Simulation summary

Within r2SCAN+rVV10, the reaction Si-O + H2 → Si-H + H-O of one molecule with one Si-O bond in amorphous phase of La2Si2O7 (at one 1.63 Å bond picked for a low transition state, with the attacked Si bonded to 4 O, and the leaving O to 1 Si and 2 La at angles of 99° and 124° to the bond, with the molecule beside it, before it reacts) (remark: a learned potential made the glass; other bonds change too) is found to have an atoms-in-molecules (AIM) charge on the Si undergoing attack of 3.20 e, a Bader charge of the leaving oxygen of -1.54 e, a QTAIM charge of the molecule's attacking H atom of -0.11 e and a Bader charge on the transferred H atom of 0.09 e.